Computed values

Compound	Space group	System	Method	Remark	Surface energy [J/m²]
tetragonal Rh$_{5}$Pt(110) surface	P4/mmm, tetragonal	5.7 Å film	MS0	doubtful: it includes the strain energy of another functional's geometry	2.68
orthorhombic ScBiO$_{3}$(100) surface	Pnma, orthorhombic	8.8 Å film	DFT-r2SCAN	-	0.98
trigonal IrPt$_{2}$(10$\bar{1}$0) surface	P$\bar{3}$m1, trigonal	12.0 Å film	DFT (LDA)	doubtful: it includes the strain energy of another functional's geometry	2.51
tetragonal Hg$_{5}$Se$_{2}$Te$_{3}$(100) surface	I$\bar{4}$m2, tetragonal	6.8 Å film	PBEsol+D3(BJ)	doubtful: it includes the strain energy of another functional's geometry	0.51